Computed values

Q: What does r2SCAN with spin–orbit coupling give for Lu3TaO7 in Cmcm?
A: The spin splitting of the valence band is 0.00 meV, the valence-band linear Rashba/Dresselhaus spin-splitting coefficient is 0.00 eV Å, the conduction band spin-splitting energy is 0.00 meV and the spin-splitting coefficient α for conduction electrons is 0.00 eV Å.

Task: estimate the r2SCAN with spin–orbit coupling result for Ca2LaCuSe4 in Cmcm.
Answer: spin splitting of the valence band 0.00 meV, valence-band linear Rashba/Dresselhaus spin-splitting coefficient 0.00 eV Å, conduction band spin-splitting energy 0.00 meV and spin-splitting coefficient α for conduction electrons 0.00 eV Å

Task: estimate the r2SCAN with spin–orbit coupling result for K4P2Se6·4H2O in Cmce.
Answer: spin splitting of the valence band 0.00 meV, valence-band linear Rashba/Dresselhaus spin-splitting coefficient 0.00 eV Å, conduction band spin-splitting energy 0.00 meV and spin-splitting coefficient α for conduction electrons 0.00 eV Å

Q: What does r2SCAN with spin–orbit coupling give for Na2In2TeS3 in C2?
A: The spin splitting of the valence band is 10 meV, the valence-band linear Rashba/Dresselhaus spin-splitting coefficient is 0.26 eV Å, the conduction band spin-splitting energy is 0.00 meV and the spin-splitting coefficient α for conduction electrons is 0.23 eV Å.

Q: What does r2SCAN with spin–orbit coupling give for LaGaO2S in P4mm?
A: The spin splitting of the valence band is 0.00 meV and the conduction band spin-splitting energy is 0.00 meV.

Q: What does r2SCAN with spin–orbit coupling give for CaTe2 in I4/mcm?
A: The spin splitting of the valence band is 0.00 meV, the valence-band linear Rashba/Dresselhaus spin-splitting coefficient is 0.00 eV Å, the conduction band spin-splitting energy is 0.00 meV and the spin-splitting coefficient α for conduction electrons is 0.00 eV Å.

Task: estimate the r2SCAN with spin–orbit coupling result for C14H10O6U in C2/m.
Answer: spin splitting of the valence band 0.00 meV, valence-band linear Rashba/Dresselhaus spin-splitting coefficient 0.00 eV Å, conduction band spin-splitting energy 0.00 meV and spin-splitting coefficient α for conduction electrons 0.00 eV Å

Q: What does r2SCAN with spin–orbit coupling give for LaCuSnS3 in P21/m?
A: The spin splitting of the valence band is 0.00 meV, the valence-band linear Rashba/Dresselhaus spin-splitting coefficient is 0.00 eV Å, the conduction band spin-splitting energy is 0.00 meV and the spin-splitting coefficient α for conduction electrons is 0.00 eV Å.

Task: estimate the r2SCAN with spin–orbit coupling result for Pa(PO4)F2 in Pmmn.
Answer: spin splitting of the valence band 0.00 meV, valence-band linear Rashba/Dresselhaus spin-splitting coefficient 0.00 eV Å, conduction band spin-splitting energy 0.00 meV and spin-splitting coefficient α for conduction electrons 0.00 eV Å

Q: What does r2SCAN with spin–orbit coupling give for Rb3SiF7 in P4/mbm?
A: The spin splitting of the valence band is 0.00 meV, the valence-band linear Rashba/Dresselhaus spin-splitting coefficient is 0.00 eV Å, the conduction band spin-splitting energy is 0.00 meV and the spin-splitting coefficient α for conduction electrons is 0.00 eV Å.

Task: estimate the r2SCAN with spin–orbit coupling result for Sn2(SO4)F2·H2O in P21/c.
Answer: spin splitting of the valence band 0.00 meV, valence-band linear Rashba/Dresselhaus spin-splitting coefficient 0.00 eV Å, conduction band spin-splitting energy 0.00 meV and spin-splitting coefficient α for conduction electrons 0.00 eV Å

Task: estimate the r2SCAN with spin–orbit coupling result for Rb2NaBiF6 in Fm-3m.
Answer: spin splitting of the valence band 0.00 meV, valence-band linear Rashba/Dresselhaus spin-splitting coefficient 0.00 eV Å, conduction band spin-splitting energy 0.00 meV and spin-splitting coefficient α for conduction electrons 0.00 eV Å

Task: estimate the r2SCAN with spin–orbit coupling result for C11H14N4O9Zn in P-1.
Answer: spin splitting of the valence band 0.00 meV, valence-band linear Rashba/Dresselhaus spin-splitting coefficient 0.00 eV Å, conduction band spin-splitting energy 0.00 meV and spin-splitting coefficient α for conduction electrons 0.00 eV Å

Q: What does r2SCAN with spin–orbit coupling give for ZnO (zinc oxide) in P3m1?
A: The spin splitting of the valence band is 0.00 meV and the conduction band spin-splitting energy is 0.00 meV.

Task: estimate the r2SCAN with spin–orbit coupling result for Cs2(SH)Cl in P4/nmm.
Answer: spin splitting of the valence band 0.00 meV, valence-band linear Rashba/Dresselhaus spin-splitting coefficient 0.00 eV Å, conduction band spin-splitting energy 0.00 meV and spin-splitting coefficient α for conduction electrons 0.00 eV Å

Q: What does r2SCAN with spin–orbit coupling give for C13H13F3N2O2 in P-1?
A: The spin splitting of the valence band is 0.00 meV, the valence-band linear Rashba/Dresselhaus spin-splitting coefficient is 0.00 eV Å, the conduction band spin-splitting energy is 0.00 meV and the spin-splitting coefficient α for conduction electrons is 0.00 eV Å.

Task: estimate the r2SCAN with spin–orbit coupling result for TlMgAlCl6 in P312.
Answer: spin splitting of the valence band 4 meV and conduction band spin-splitting energy 270 meV

Q: What does r2SCAN with spin–orbit coupling give for Ba3La2(CO3)5F2 in C2/m?
A: The spin splitting of the valence band is 0.00 meV, the valence-band linear Rashba/Dresselhaus spin-splitting coefficient is 0.00 eV Å, the conduction band spin-splitting energy is 0.00 meV and the spin-splitting coefficient α for conduction electrons is 0.00 eV Å.

Task: estimate the r2SCAN with spin–orbit coupling result for RbNaSrBr4 in P21/m.
Answer: spin splitting of the valence band 0.00 meV, valence-band linear Rashba/Dresselhaus spin-splitting coefficient 0.00 eV Å, conduction band spin-splitting energy 0.00 meV and spin-splitting coefficient α for conduction electrons 0.00 eV Å

Task: estimate the r2SCAN with spin–orbit coupling result for Rb2ZnSe2 in Ibam.
Answer: spin splitting of the valence band 0.00 meV, valence-band linear Rashba/Dresselhaus spin-splitting coefficient 0.00 eV Å, conduction band spin-splitting energy 0.00 meV and spin-splitting coefficient α for conduction electrons 0.00 eV Å

Q: What does r2SCAN with spin–orbit coupling give for SiH2Se in Pnna?
A: The spin splitting of the valence band is 0.00 meV, the valence-band linear Rashba/Dresselhaus spin-splitting coefficient is 0.00 eV Å, the conduction band spin-splitting energy is 0.00 meV and the spin-splitting coefficient α for conduction electrons is 0.00 eV Å.

Q: What does r2SCAN with spin–orbit coupling give for NH4RbBr2 in I41/amd?
A: The spin splitting of the valence band is 0.00 meV, the valence-band linear Rashba/Dresselhaus spin-splitting coefficient is 0.00 eV Å, the conduction band spin-splitting energy is 0.00 meV and the spin-splitting coefficient α for conduction electrons is 0.00 eV Å.

Task: estimate the r2SCAN with spin–orbit coupling result for C17H13ClO6 in P-1.
Answer: spin splitting of the valence band 0.00 meV, valence-band linear Rashba/Dresselhaus spin-splitting coefficient 0.00 eV Å, conduction band spin-splitting energy 0.00 meV and spin-splitting coefficient α for conduction electrons 0.00 eV Å

Task: estimate the r2SCAN with spin–orbit coupling result for Ti2Sn3O10 in Cmm2.
Answer: spin splitting of the valence band 0.00 meV and conduction band spin-splitting energy 0.00 meV

Q: What does r2SCAN with spin–orbit coupling give for C7H9N in Fdd2?
A: The spin splitting of the valence band is 0.00 meV and the conduction band spin-splitting energy is 0.00 meV.

Q: What does r2SCAN with spin–orbit coupling give for LiTaSeS in P63mc?
A: The spin splitting of the valence band is 0.00 meV and the conduction band spin-splitting energy is 44 meV.

Task: estimate the r2SCAN with spin–orbit coupling result for Cs2LiLaAt6 in Fm-3m.
Answer: spin splitting of the valence band 0.00 meV, valence-band linear Rashba/Dresselhaus spin-splitting coefficient 0.00 eV Å, conduction band spin-splitting energy 0.00 meV and spin-splitting coefficient α for conduction electrons 0.00 eV Å

Task: estimate the r2SCAN with spin–orbit coupling result for C16H15N3S2 in P-1.
Answer: spin splitting of the valence band 0.00 meV, valence-band linear Rashba/Dresselhaus spin-splitting coefficient 0.00 eV Å, conduction band spin-splitting energy 0.00 meV and spin-splitting coefficient α for conduction electrons 0.00 eV Å

Task: estimate the r2SCAN with spin–orbit coupling result for SrTiO3 in P63/mmc.
Answer: spin splitting of the valence band 0.00 meV, valence-band linear Rashba/Dresselhaus spin-splitting coefficient 0.00 eV Å, conduction band spin-splitting energy 0.00 meV and spin-splitting coefficient α for conduction electrons 0.00 eV Å

Q: What does r2SCAN with spin–orbit coupling give for C11H17N3O4S in P-1?
A: The spin splitting of the valence band is 0.00 meV, the valence-band linear Rashba/Dresselhaus spin-splitting coefficient is 0.00 eV Å, the conduction band spin-splitting energy is 0.00 meV and the spin-splitting coefficient α for conduction electrons is 0.00 eV Å.

Task: estimate the r2SCAN with spin–orbit coupling result for Cd2ZnS3 in Imm2.
Answer: spin splitting of the valence band 0.00 meV and conduction band spin-splitting energy 0.00 meV

Task: estimate the r2SCAN with spin–orbit coupling result for AlVMoO7 in Pnma.
Answer: spin splitting of the valence band 0.00 meV, valence-band linear Rashba/Dresselhaus spin-splitting coefficient 0.00 eV Å, conduction band spin-splitting energy 0.00 meV and spin-splitting coefficient α for conduction electrons 0.00 eV Å